According to HSE06 on r2SCAN+rVV10 geometries, polar orthorhombic (Pca21) HfO2 with Si on 3.12% of the cation sites (stress-free, one quasi-random Hf31SiO64 cell, uniform polarization reversal with the polar and spacer layers swapping roles) (remark: another path to the same state is lower) has a calculated VBM–CBM gap (at the transition state) of 6.55 eV.
According to r2SCAN+rVV10, planar-constrained hexagonal h-AlN with 33.3% of the cations replaced by In (clamped to the wurtzite phase's (0001) plane at -1% biaxial strain, one quasi-random Al32In16N48 cell) (remark: the same calculation in HSE06 missed its lab check) has a calculated VBM–CBM gap (counting any defect levels) of 2.37 eV.
According to r2SCAN+rVV10, Zn-Hf co-doped h-BN-like GaN (25% Zn, 25% Hf of cation sites), constrained to be planar (stress-free, one quasi-random Ga24Zn12Hf12N48 cell) (remark: the same calculation in HSE06 missed its lab check) has a calculated VBM–CBM gap (counting any defect levels) of 1.34 eV.
At the hybrid DFT (HSE06) level, wurtzite AlN with Ga on 16.7% of the cation sites (stress-free, one quasi-random Al40Ga8N48 cell) (remark: this method missed its lab check) shows a calculated VBM–CBM gap (counting any defect levels) of 5.15 eV.
At the HSE06 on r2SCAN+rVV10 geometries level, Hf₀.₅Zr₀.₅O₂ with the monoclinic P21/c structure and dual cation substitution by Gd (6.25%) and Ta (6.25%) (stress-free, one quasi-random Hf14Zr14Gd2Ta2O64 cell) (remark: not checked against measurements; 4f levels left out) shows a calculated VBM–CBM gap (counting any defect levels) of 5.15 eV.
According to DFT (LDA), the perovskite modification of SrTiO₃ ((110) film at -3% biaxial strain, space group Imma) (remark: not checked against measurements) has a calculated VBM–CBM gap of 2.03 eV.
According to DFT-PBEsol, ZrO₂ with the monoclinic P21/c structure, Al acceptors on 6.25% of the cation sublattice, O-site vacancies (1.56%) providing charge compensation (clamped to the polar phase's (001) plane at -3% biaxial strain, in its own lowest orientation, one quasi-random Zr30Al2O63 cell) (remark: not checked against measurements) has a calculated VBM–CBM gap (counting any defect levels) of 3.47 eV.
According to r2SCAN+rVV10, the (010) 180° DW in polar Pca21-phase HfO₂ (with the tetragonal pattern reversed and the polar layers in register, which is locally Pbca, at -3% biaxial strain across the polar axis) (remark: not checked against measurements) has a calculated VBM–CBM gap (of a single domain, on the supercell's k-mesh) of 4.90 eV, a calculated VBM–CBM gap (with the walls, on the supercell's k-mesh) of 4.86 eV, a valence band maximum relative to that of a single domain of -0.02 eV and a CBO relative to a single domain of -0.06 eV.
According to DFT (LDA), zinc blende AlN with Mg on 4.17% of the cation sites and V on 2.08% of the cation sites (stress-free, one quasi-random Al45Mg2VN48 cell) (remark: the same calculation in HSE06 missed its lab check) has a calculated VBM–CBM gap (counting any defect levels) of 0.89 eV.
At the DFT (r2SCAN) level, cubic rocksalt (B1) Al₀.₈₃Sc₀.₁₇N with 12.5% gadolinium substitution on the cation sublattice (stress-free, one quasi-random Al34Sc8Gd6N48 cell) (remark: the same calculation in HSE06 missed its lab check; 4f levels left out) shows a calculated VBM–CBM gap (counting any defect levels) of 1.60 eV.
According to DFT (LDA), Pca2₁ Hf₀.₅Zr₀.₅O₂ with 18.8% Tm on cation sites, compensated by vacancies on 4.69% of O sites (stress-free, one quasi-random Hf13Zr13Tm6O61 cell) (remark: not checked against measurements; the polar phase is strongly distorted; 4f levels left out) has a calculated VBM–CBM gap (counting any defect levels) of 3.37 eV.
According to HSE06 on r2SCAN+rVV10 geometries, B-substituted wurtzite AlN (4.17% cation-site substitution) ((0001) film at -3% biaxial strain, one quasi-random Al46B2N48 cell, lowest unconstrained path found for polarization reversal in 48 formula units) has a calculated VBM–CBM gap (at the transition state) of 5.52 eV.